Simulation summary

At the DFT-r2SCAN level, a Mo-for-Si substitution in trigonal tantalum disilicide (TaSi2) (P3_112, #151) (1/18 substitution) shows a lattice constant a of 4.778 Å, a c-axis lattice parameter of 6.650 Å, an average distance from the impurity site to the 14 nearest atoms of 2.853 Å and a lattice volume change on a per-atom basis of 1.371 %.